SrSc2SnO6 (R32) by MACE-MPA-0 (machine-learned potential) (remark: without LO-TO splitting) => highest phonon wavenumber at q = 0 (without LO–TO splitting) 703 cm^-1
YFe3 (R-3m), -1.6% biaxial strain in the (0001) plane by DFT-PBE => ε⊥ (normal to the (0001) plane) 1.065 %